GaP [R-3m], neutral H interstitial, 28-atom cell, Ga-rich
functional: r2SCAN+D3(BJ)
remark: doubtful: it includes the strain energy of another functional's geometry
E_form: 1.68 eV

ordered W₀.₅Mo₀.₅S₂, neutral sulfur-on-tungsten antisite defect (SW) in a sheet, 36-atom cell, μi = μi(pure element)
functional: PET-MAD-S 1.6 (machine-learned potential)
E_form: 5.79 eV

Bi₂In₂As₃Br₃, neutral vacancy on the bromine sublattice (VBr) (site 1 of 3) in a sheet, 20-atom cell, μi = μi(pure element)
functional: rVV10
E_form: 2.26 eV

NbWMoSi6 [Fmm2], neutral B interstitial, 27-atom cell, from the pure elements
functional: r2SCAN
E_form: 0.89 eV

CoFe [P21/m], neutral Fe-on-Co antisite, 32-atom cell, Fe-rich
functional: PBEsol
E_form: -0.09 eV

TiSi [No. 65], neutral interstitial hydrogen atom (Hᵢ), 32-atom supercell, Ti-rich conditions
functional: PW91
remark: doubtful: it includes the strain energy of another functional's geometry
E_form: 0.74 eV

In₂Al₂P₃As [No. 1], neutral phosphorus-on-aluminum antisite defect (PAl) (next to 2 As and 2 P), (001) biaxial strain ε = +0.5% (indexed on the ordered crystal's axes), 32 atoms per cell, elemental reference states
functional: PBEsol
E_form: 2.75 eV

YScNb₂O₈ [No. 3], neutral vacancy on the niobium sublattice (VNb) (4-fold site), 24-atom cell, μi = μi(pure element)
functional: MACE-MPA-0+D3(BJ) (machine-learned potential)
E_form: 16.33 eV